First-principles data

Compound	Space group	Case	Functional	Remark	Surface energy [J/m²]
Cs2BeGeTe4	Cc	(010) surface	r2SCAN+rVV10	-	0.3
(100)-oriented LiRhPdSb surface	P4/nmm, no. 129	-	r2SCAN	-	1.1
(10-14)-oriented Bi2SF4 surface	R-3m, no. 166	-	r2SCAN+rVV10	perhaps lowered by a distortion	0.5
(0001)-oriented Hf5Al3N surface	P6_3/mcm, no. 193	-	r2SCAN	-	2.1
(01-18)-oriented NaSn4As3 surface	R-3m, no. 166	-	r2SCAN	-	0.4
(100)-oriented SrNiO3 surface	C2/m, no. 12	spin-paired calculation	r2SCAN+U+rVV10	-	1.1
(0001)-oriented Li3Mn3Sn2 surface	P-3m1, no. 164	-	r2SCAN	-	0.5
(114)-oriented GeF4 surface	I4/mmm, no. 139	-	r2SCAN+rVV10	-	0.3
(102)-oriented RhIrO4 surface	P-42_1m, no. 113	-	r2SCAN	-	1.9
(010)-oriented NiAlBO4 surface	Pnma, no. 62	-	r2SCAN+U	-	1.4
(11-1)-oriented NaCdBS3 surface	Cc, no. 9	-	r2SCAN	-	0.4
(0001)-oriented Ta5Ir3O surface	P6_3/mcm, no. 193	-	r2SCAN	-	2.5
(210)-oriented LaNiBi surface	F-43m, no. 216	spin-paired calculation	r2SCAN	-	1.0
(201)-oriented Hf4CN3 surface	Cmmm, no. 65	-	r2SCAN	-	1.7
CsMoOBr3F2	P-1	(-111) surface	r2SCAN+rVV10	-	0.1
(211)-oriented Co3Pt surface	Pm-3m, no. 221	-	r2SCAN	-	2.3
(100)-oriented Ba4PtP2 surface	I-42d, no. 122	-	r2SCAN+rVV10	-	0.7
K2BiNbO6	Fm-3m	(311) surface	r2SCAN	-	0.8
Rb2SnTe4	P21/c	(11-1) surface	r2SCAN+rVV10	-	0.1
(11-21)-oriented PbHgSe2 surface	P3m1, no. 156	-	r2SCAN+rVV10	-	0.4
HfGeS3	Pnma	(102) surface	r2SCAN	-	0.1
(100)-oriented SiP surface	C2/m, no. 12	-	r2SCAN	-	0.7
(0001)-oriented Fe4CoNi2 surface	R-3m, no. 166	-	r2SCAN	-	2.2
(111)-oriented CoNi surface	Pm-3m, no. 221	-	r2SCAN	perhaps lowered by a distortion	2.4
(001)-oriented LiIn3AlAs3Se2 surface	Imm2, no. 44	-	r2SCAN+rVV10	may be polar	1.0
(101)-oriented Hg2SnSe4 surface	I-4, no. 82	-	r2SCAN+rVV10	may be polar	0.5
(110)-oriented ScIr3B surface	Pm-3m, no. 221	-	r2SCAN+rVV10	-	2.7
Si3As4	I-42m	(001) surface	r2SCAN+rVV10	-	0.8
(11-20)-oriented ZnBe31O32 surface	P3m1, no. 156	-	r2SCAN	-	1.6
(111)-oriented NiCuAl2 surface	Fm-3m, no. 225	spin-paired calculation	r2SCAN	-	1.7
(02-21)-oriented CuRhTe2 surface	P-3m1, no. 164	-	r2SCAN	-	0.5
(100)-oriented BeGeN2 surface	Pmc2_1, no. 26	-	r2SCAN	-	2.5